Computed values

Compound	Symmetry	System	Method	Remark	Result
bulk 2H-molybdenum disulfide	-	interstitial Fe diffusion, net charge 0, unpaired electrons: 2	RPA+ on HSE06's orbitals	By the program's test, r2SCAN's top is a crossing of two electronic states, and not a smooth saddle; In r2SCAN, at the highest saddle, 1.0 electrons are in levels that lie above the host's conduction edge or under 0.15 eV below it, so they may be the host's, and the defect may not hold this charge there; In earlier runs, with structures that HSE06 relaxed itself, its barrier was 0.41 eV, so r2SCAN's may not suit this or the later methods; HSE06's gap at that k-point is only 0.38 eV in one structure, and the RPA is unsure at small gaps; The program warned of gap_may_close; this method missed its lab check	activation energy for migration in the (0 0 1) plane 0.37 eV
zinc telluride (ZnTe)	-	interstitial P diffusion, singly negative	r2SCAN	The final single points moved r2SCAN's barrier by -0.15 eV, so it depends on the k-points, or on which electronic state a run finds	migration barrier at least along [1 0 $\bar{1}$] 0.49 eV
bulk 2H-tungsten diselenide	P6$_{3}$/mmc	interstitial Pd diffusion, net charge 0	HSE06	-	(0 0 1) in-plane migration barrier 0.62 eV
β-gallium oxide	C2/m	interstitial He diffusion, net charge 0	HSE06	-	migration energy along [0 1 0] 0.57 eV
4H-silicon carbide	-	N–vacancy pair moving on the C sublattice, doubly positive, unpaired electrons: 1	r2SCAN	this method missed its lab check	activation energy for migration in the (0 0 1) plane 4.36 eV
bixbyite indium oxide	-	interstitial W diffusion, net charge +6	RPA+ on r2SCAN's orbitals	r2SCAN's barrier changed by -1.14 eV from the smaller supercell to the larger, so it may not be converged in the cell's size; In r2SCAN a form with the displaced host atom further from the guest, or the host further rearranged, lies up to 1.2 eV below the lowest compact form; this method missed its lab check	migration energy for three-dimensional diffusion 1.97 eV
SiO2	-	Fe migration by the interstitial mechanism, α-quartz, charge +2, unpaired electrons: 4	CCSD(T) embedded in RPA+	this method missed its lab check	migration energy along the [0 0 1] direction 0.08 eV
corundum alumina	R$\bar{3}$c	Zr–vacancy pair moving on the Al sublattice, doubly negative	r2SCAN	-	migration barrier in all three dimensions 2.63 eV; highest transition-state energy among solute hops 2.19 eV